| compound | space group | system | method | remark | result |
|---|---|---|---|---|---|
| RbNaAg2Te2 | P-3m1 | - | DFT-HSE06 | - | enthalpy of formation -0.72 eV/atom |
| Ta2Nb7 | C2/m | pressure: 6 GPa | r2SCAN+rVV10 | - | average volume per atom 17.3 Å³/atom |
| Cr4Zn2CP | P-3m1 | - | DFT-PBEsol | doubtful | magnetic moment 0.03 μB per atom |
| LiLa2AgO2Se2 | P-4m2 | on the lattice of LiLa2AgO2S2 | DFT-HSE06 | - | avg. NN distance r_NN 2.480 angstrom; ⟨d_NN⟩ (Se site, 4-fold coordination) 2.611 angstrom |
| sodium trichloride | R-3m | - | DFT-PBEsol | - | CBM effective mass 0.72 m_e |
| Ca2Cu3As | R-3m | - | DFT-r2SCAN | - | N(E) within ~0.2 eV of E_F 0.535 states/eV per atom |
| KNaMnCl6 | P312 | - | r2SCAN+rVV10 | - | magnetic moment 0.33 μB per atom |
| In3Te2 | R-3m | pressure: 2 GPa | DFT-r2SCAN | - | average volume per atom 29.4 Å³/atom |
| Nb3Mo13 | Amm2 | (001) plane strained biaxially by -1.6% | DFT-PBEsol | - | N(E) within ~0.4 eV of E_F 0.556 states/eV per atom; E(ε) − E(0) 10.10 meV per atom; average in-plane stress (σ_xx + σ_yy)/2 (tensile > 0) -6.695 GPa |
| Pt4Al | I4/m | - | PET-OMat-S (machine-learned potential) | - | wavenumber of the lowest-lying optical phonon at the Brillouin zone centre (negative if imaginary) 70.44 cm-1 |
| Cs2GeClBr3 | Immm | (001) plane strained biaxially by -2% | SCAN+rVV10 | - | average volume per atom 35.3 Å³/atom |
| In6WO12 | R-3 | +1.8% shear strain between [1-100] and [0001] | DFT-r2SCAN | - | avg. NN distance r_NN 2.024 angstrom; min. W–1NN distance 1.928 angstrom; maximum first-shell bond length around tungsten 1.939 angstrom |
| ScSb3S3Te3 | Pm | - | r2SCAN+D3(BJ) | - | average volume per atom 28.9 Å³/atom |
| YZr2Co3 | P4/mmm | - | EV93 | doubtful | magnetic moment 0.36 μB per atom |
| Co2CrGaO6 | R3 | (0001) plane strained biaxially by +1.6% | DFT-HSE06 | - | max. atomic spin moment m_s 2.831 μ_B; optical transition energy (median) 4.727 eV |
| Cs2Rh2NiS4 | Cmme | (001) plane strained biaxially by -0.8% | DFT-r2SCAN | - | average volume per atom 25.1 Å³/atom |